Computed values

[PBEsol on HSE06 geometries] θ-alumina, aluminum–oxygen divacancy (Va_Al–Va_O), charge 0, spin 1/2, on the Al site with 4 O at a mean 1.77 Å and the O site with 3 Al at a mean 1.83 Å, about Cs symmetry, nucleus: Al with 4 O at 1.73 to 1.80 Å, 3.37 Å from the atom with the most spin, mean of 2 alike (remark: the isotropic part lacks core polarization): isotropic component of the aluminum-27 hyperfine interaction = -2.13 MHz, axial part b of the aluminum-27 hyperfine interaction (A∥ = A_iso + 2b) = 0.38 MHz